Zr4Co3Al16 (P4/mmm) by DFT (r2SCAN) → average interband contribution to Im(ε) in the 800–2500 nm range 36
Ni3TiTe4 (P-43m) by DFT (r2SCAN) → interband ε2 at 0.5 eV 44, interband ε2 at 0.75 eV 31, interband ε2 at 1 eV 27, interband ε2 at 1.25 eV 9.3, interband ε2 at 1.5 eV 5.0, interband ε2 at 2 eV 8.2
RbAuH2 (I4/mcm) by DFT (r2SCAN) → distance between the nearest gold and hydrogen atoms 1.65 Å, distance between the nearest rubidium and hydrogen atoms 3.02 Å
CuGa3Y (I-4m2, no. 119) by DFT (r2SCAN) → Bader volume averaged over Y sites 16.4 Å³, Bader volume averaged over Cu sites 15.9 Å³, Bader volume averaged over Ga sites 18.4 Å³
AgMg6Rh5 (Cmmm, no. 65) by DFT (r2SCAN) → ρλ figure of merit along the worst transport axis 14.8 ×10⁻¹⁶ Ω m²
C12H6KN4O2S (P2_1/m, no. 11) by r²SCAN+rVV10 → 3p-projected electron count per K site in the occupied bands 6.0, occupied K 3p band centre relative to the VBM -13.07 eV, 2p-projected electron count per C site in the occupied bands 2.5, occupied C 2p band centre relative to the VBM -6.10 eV, 2p-projected electron count per O site in the occupied bands 4.8, occupied O 2p band centre relative to the VBM -4.94 eV
O6PmRa2Sb (Fm-3m, no. 225) by DFT (r2SCAN) → distance between the nearest antimony and oxygen atoms 2.00 Å, distance between the nearest promethium and oxygen atoms 2.32 Å, distance between the nearest radium and oxygen atoms 3.06 Å
Ag3Al5La2 (Ibam, no. 72) by DFT (r2SCAN) → interband ε2 at 0.5 eV 69, interband ε2 at 0.75 eV 39, interband ε2 at 1 eV 24, interband ε2 at 1.25 eV 17, interband ε2 at 1.5 eV 16, interband ε2 at 2 eV 18
TiCo6Si6 (P6/mmm) by DFT (r2SCAN) → formation energy from the elements -0.4 eV per atom
Na2PbSnF6 (R3) by DFT (r2SCAN) → E(VB) − E(VB−1) 1.05 eV
Cl2H2U (R-3m, no. 166) by r²SCAN+rVV10 → average net Bader charge per U atom 2.16 e, average net Bader charge per H atom -0.48 e, average net Bader charge per Cl atom -0.60 e
Li8PoSb2 (Immm, no. 71) by DFT (r2SCAN) → E(VB) − E(VB−1) 0.00 eV